r²SCAN molecular dynamics run on AlN(10-10) surface without adsorbates, recoil ejection of Al from the surface, kick 50° from the outward normal at a random open azimuth to the Al atom, which has 3 Al-N bonds to the surface and lies 0.21 Å below the highest atom, 0.93 nm² cell at 0 K, one trajectory after a recoil of 22.91 eV finished: site-projected magnetic moment of the Al (atomic spheres) at 6.52 fs = 0.00 μB, site-projected magnetic moment of the Al (atomic spheres) at 12.84 fs = 0.15 μB, site-projected magnetic moment of the Al (atomic spheres) at 19.57 fs = 0.20 μB, site-projected magnetic moment of the Al (atomic spheres) at 27.65 fs = 0.08 μB, site-projected magnetic moment of the Al (atomic spheres) at 36.16 fs = 0.00 μB, site-projected magnetic moment of the Al (atomic spheres) at 46.05 fs = 0.00 μB
HSE06 hybrid DFT run on O vacancy with added NH near the interface of Al2O3 on GaN(0001), 0.8 Å into the amorphous Al2O3 from interface 1, the Ga face, (0001), of GaN against Al2O3 (remark: one site in one model; this method missed its lab check) finished: isotropic hyperfine coupling constant A_iso of the 14N nucleus with the most spin density, charge state +1 = 26.1 MHz
r2SCAN meta-GGA run on ordered Hf0.5Zr0.5O2 (Pc, #7), N on the O site, on the O site with 2 Hf + 2 Zr neighbours at a mean 2.19 Å, net spin 1 μB at charge 0 and 0 μB at charge -1, in a metastable form at charge 0 (remark: one charge is never the lowest (negative U); this method missed its lab check) finished: (0/1-) acceptor level above the valence band = 0.86 eV, (0/1-) acceptor level below the conduction band = 3.60 eV
ωB97X-D3(BJ) run on gaseous SiCl(CH3)(OCH3)2 finished: μ_tot = 1.30 D
ωB97M-V//ωB97X-D3(BJ) run on Ir(EtCp)(CO)2 + OH → Ir(cyclo[C(CH2CH2)CHCHCHCH])(CO)2 + H2O in the gas phase finished: κ_Eck at 100 °C for the highest-lying TS = 1, κ_Eck at 200 °C for the highest-lying TS = 1, κ_Eck at 300 °C for the highest-lying TS = 1, κ_Eck at 400 °C for the highest-lying TS = 1
RPBE ΔSCF on r²SCAN+rVV10 geometries run on adsorbate-free Cu (111) facet, Ta atom (in C8H24N4Ta; bonded to 4 N, and to Cu of the surface) of the adsorbed product of the step Ta(NMe2)5 → Ta(NMe2)4* + NMe2*, coverage 1.14 per nm² (remark: its lab check passed, but had no case like this; its calibration, in a metal, may not carry over; the product may have lower forms; less sure for a transition metal in a compound) finished: Ta 4f7/2 binding energy (referenced to the Fermi level, calibrated to one measured line) = 24.72 eV
PBEsol on r²SCAN geometries run on TiC (Fm-3m), Bi migration by the vacancy mechanism, on Ti's site, paired with a vacancy of Ti, rich limits set by the pure elements or spontaneous vacancies, ignoring other compounds (remark: the same calculation in r2SCAN missed its lab check; a lower path may be missing; diffusion in real samples may be far faster) finished: Q with thermal equilibrium vacancies (Ti-rich limit) = 7.37 eV, Q with thermal equilibrium vacancies (C-rich limit) = 6.70 eV
r2SCAN meta-GGA run on amorphous In-Zn oxide (In:Zn = 1:3), O atom (bonded to 2 In and 2 Zn; 3.19 Å from the defect) at an O vacancy (charge 0; the missing O was bonded to 1 In and 3 Zn; nearest metals Zn at 1.6 Å, Zn at 1.8 Å, Zn at 1.8 Å, In at 2.6 Å and Zn at 3.1 Å) (remark: such values missed their lab check; a learned potential made the glass) finished: ¹⁷O quadrupole coupling C_Q (eQV_zz/h) = -1.95 MHz, quadrupole asymmetry parameter η = 0.55
harmonic transition-state theory on rev-vdW-DF2 run on the reaction Al(CH3)2Cl2* → Al(CH3)Cl2* + CH3* on Al/Ru-terminated RuAl(110) (remark: this method missed its lab check on barriers; further bonds break past the saddle) finished: lg(k_rev/s⁻¹) at 300 °C, site-normalised, unit coverages = 7.6
ωB97X-D3(BJ) run on formation of CH3Si(CH3)2SiHCl2 from SiH(CH3)3 and SiCl2 via gas-phase insertion finished: Hirshfeld charge on the less positive Si at the reaction site in the product = 0.24 e, Hirshfeld charge on the more positive Si at the reaction site in the product = 0.29 e
r²SCAN+rVV10 run on α-Al2O3(0001) hydroxylated to 15.3 bridging OH/nm², reaction O-H* + SnCl4 → O-SnCl3* + HCl (first ligand exchange), 1.37 nm² cell finished: change in zero-point energy from the adsorbed initial state to the transition state = -0.11 eV, change in zero-point energy from the separated reactants to the transition state = -0.09 eV, ZPE correction to E_ads (before reaction) = 0.02 eV, change in zero-point energy from isolated reactants to isolated products = -0.12 eV
harmonic transition-state theory on RPBE//rev-vdW-DF2 run on the reaction N2H4* → 2 NH2* on Mo(110) precovered with 12.5 CO per nm², 1.12 nm² cell (remark: any barrier to entering the layer is left out) finished: log10 of the probability of reaction per impinging gas molecule at 300 °C, provided the layer does not block it = -18.1
DD-RSH-CAM run on cubic SrTiO3 (Pm-3m), Rh on Sr's site (remark: a charge may not be stable) finished: zero-phonon energy for hole capture at a centre of charge 0 = 2.81 eV, Franck-Condon shift dFC for capture of a hole by a center of charge 0 = 1.45 eV, mean phonon energy Eph for capture of a hole by the 0 charge state = 64 meV, lower bound on the Huang–Rhys factor S for hole capture in charge state 0 = 22.6, classical activation barrier to radiationless hole capture at a centre of charge 0 = 0.32 eV, peak emission energy Eem for hole capture at charge 0 (if radiative) = 1.37 eV
HSE06 ΔSCF run on amorphous ZrO2 film on amorphous Al2O3, O atom (bonded to 3 Zr at 2.00 to 2.14 Å; 2.8 Å from the defect's centre; 4.2 Å into the amorphous ZrO2 from the interface) at an O vacancy (charge 0; 5.6 Å into the amorphous ZrO2 from the interface) in a stack (remark: atoms' shifts narrowly missed their lab check; one small model of the interface) finished: ΔEB(O 1s) referenced to the average line position inside the a-ZrO2 layer without the defect = -0.40 eV
r2SCAN meta-GGA run on amorphous Ga-Zn-O with Ga:Zn = 1:5, O atom (bonded to 1 Ga and 3 Zn; 2.84 Å from the defect) at interstitial H (charge -1; as a hydroxyl; nearest metals Zn at 2.3 Å, Zn at 2.4 Å, Zn at 2.5 Å, Ga at 2.5 Å and Zn at 2.7 Å) (remark: such values missed their lab check; a learned potential made the glass; metals trap two of the electrons, and in HSE06 such forms are almost never as stable as charge +1; includes a lasting rearrangement of the glass) finished: ¹⁷O quadrupole coupling C_Q (eQV_zz/h) = -2.66 MHz, quadrupole asymmetry parameter η = 0.41
r²SCAN+rVV10//rev-vdW-DF2 run on NH2 adsorbed on Ir(111) precovered with hexafluoroacetylacetonate at 1.9 per nm², 1.61 nm² cell, hfac: hexafluoroacetylacetonate (remark: the same calculation in rev-vdW-DF2 missed its lab check on clean surfaces; the layer rearranges into a higher form than its reference, and a lower one may exist) finished: formation energy relative to NH3(g) and H2(g) = -0.82 eV
HSE06 hybrid DFT run on baddeleyite (zirconia), C on the O site next to Hf on the Zr site, charge +3, spin 1/2, on the O site with 3 Zr at a mean 2.09 Å, about C1 symmetry, nucleus: O with 3 Zr at 2.14 to 2.20 Å and 1 Hf at 2.30 Å, 2.54 Å from the atom with the most spin finished: ¹⁷O A-tensor eigenvalue of smallest magnitude = -9.81 MHz, ¹⁷O HFC principal value Aii (second largest in magnitude) = -10.0 MHz, ¹⁷O principal hyperfine coupling constant (largest in magnitude) = -19.2 MHz, core spin-polarisation contribution to A_iso(¹⁷O) = 1.99 MHz
ωB97X-D3(BJ) run on RhF6 + CH3CH2OH → Rh(CH3CH2O)F5 + HF (gas-phase protonolysis) finished: r(Rh–F) of the reacting bond in the first reactant = 1.81 Å, Rh–F Mayer bond order in the first reactant (reacting bond) = 0.90, q_Hirshfeld(Rh) in the first reactant = 1.05 e, H–O bond length (reacting bond, second reactant) = 0.96 Å, second-reactant Mayer bond order for the H–O bond that undergoes reaction = 0.98
GGA-PBEsol run on bare (0001)-oriented Ru, band of the antisymmetric C-H stretch of CH2 bonded to C and three Ru (one mode per cell) at the reacting site before the step ZnEt* → Zn* + Et* (earlier: ZnEt2 dissociates at its bond to Et), 1.0 nm² cell (remark: not checked against measurements) finished: absolute IR intensity A per cell (E-field perpendicular to the surface) = 0.1 km/mol
HSE06 hybrid DFT run on SiO2 on the polar faces of GaN, O atom (bonded to 2 Si at 1.61 Å with an angle of 173°; 3.1 Å from the defect's centre; 2.5 Å into the amorphous SiO2 from the interface at the Ga face (0001) of GaN) at a Ga dangling bond (backed by three N) with added F (charge 0; at the interface at the Ga face (0001) of GaN) in a stack (remark: one small model of the interface) finished: net charge on O from ground-state IAO population analysis = -0.92 e
ωB97M-V/SMD//B3LYP-D4 run on the aqueous cleavage of the Ge-Ge bond of Ge(OGeH3)2(GeH3)-GeH3 (a cluster model of germanium under its native oxide) by HF2⁻, 3 further explicit waters, etchant at 1 mol/L, direct path with no adduct (remark: this method missed its lab check) finished: electronic energy ΔE of the prereaction complex referenced to the free reactants = -44.7 kJ/mol, electronic energy of the first intermediate relative to the separated reactants (with the bond broken and a new group on the center) = 36.8 kJ/mol, electronic energy of transition state 2 with respect to the isolated reactants, Ge-F formation and H transfer = 55.9 kJ/mol, INT2 electronic energy relative to infinitely separated reactants (bond broken, new substituent on the central atom) = 44.0 kJ/mol, ΔE(TS3, H transfer) relative to isolated reactants = 41.9 kJ/mol, product complex (PC) electronic energy relative to infinitely separated reactants = -76.2 kJ/mol
binary-encounter-Bethe (BEB) theory on G0W0 levels//ωB97X-D3(BJ) run on gaseous AlCl(OMe), name: chloro(methoxo)aluminium (remark: this method missed its lab check) finished: peak total electron-impact ionisation cross-section = 11.2 Å²
PBEsol on r²SCAN geometries run on hafnium diboride (P6/mmm, #191), Ca on the Hf site (remark: not checked against measurements; may not be converged with the cell's size) finished: defect formation energy of dissolved Ca, chemical potentials fixed by bulk Ca and bulk Hf = 2.56 eV
GGA-PBEsol run on β-Si3N4(0001) with 6.0 NH2 and 6.0 NH per nm², band of the antisymmetric Ru-C stretch of CH bonded to two C and Ru (mixed with the skeletal bend at CH bonded to two C and Ru; one mode per cell) at the reacting site after the step Ru(chd)(CO)3 → Ru(chd)(CO)2* + CO (chd = 1,3-cyclohexadiene), 1.5 nm² cell (remark: such values missed their lab check in r2SCAN+rVV10; the product may have lower forms) finished: ω_harm = 330 1/cm